With rev-vdW-DF2, we obtain for SiH2Cl on Si-terminated tetragonal WSi2(112) with 16.9 preadsorbed F atoms per nm² (in-plane cell area 1.24 nm²) (remark: the surface itself rearranges; the layer rearranges into a lower form than its reference; the layer has a lower arrangement that the search missed; may include a further rebuilding of the surface) a shortest bond between an Si atom of the adsorbate and an Si atom of the surface of 2.38 Å, a maximum Si-H bond length within the adsorbate of 1.49 Å and a d_Si–Cl of the adsorbed species of 2.06 Å.

Calculations on SiH2I adsorbed on Si-terminated TaSi2(10-12) precovered with 6.5 I per nm² (in-plane cell area 1.53 nm²) with rev-vdW-DF2 (remark: the surface itself rearranges; the layer rearranges into a higher form than its reference, and a lower one may exist; the search may have missed a lower arrangement of the layer) yield a shortest bond between an Si atom of the adsorbate and an Si atom of the surface of 2.28 Å, a shortest Si-Ta distance (adsorbate Si, surface Ta) of 2.94 Å, a shortest H-Ta distance (adsorbate H, surface Ta) of 2.04 Å, a maximum Si-H bond length within the adsorbate of 1.60 Å and a d_Si–I of the adsorbed species of 2.48 Å.